Calculated properties

Formula; Space group; Method; Result
Ba₃CmSe₇; #44; r²SCAN+rVV10; "unscreened plasma frequency 1.02 eV; vF,rms 1.53 ×10⁵ m/s; product of resistivity and mean free path 81.2 ×10⁻¹⁶ Ω m²; minimum unscreened plasma frequency 0.80 eV; largest principal value of ωp 1.27 eV; electrical resistivity times electron mean free path (ρ·λ) for transport along the best axis 56.8 ×10⁻¹⁶ Ω m²"
CsAlThS₄; #11; r²SCAN+rVV10; "number of 3p electrons per sulfur atom in filled states 4.7; VBM-referenced center of mass of the occupied S 3p partial DOS -1.86 eV"
Pd₅BiSe; #123; r²SCAN; "average Pd Bader charge -0.10 e; average Bi Bader charge 0.65 e; average Se Bader charge -0.14 e"
YbFe4Ge2; P42/mnm; r²SCAN; electronic density of states at the Fermi level N(EF) 0.70 per eV per atom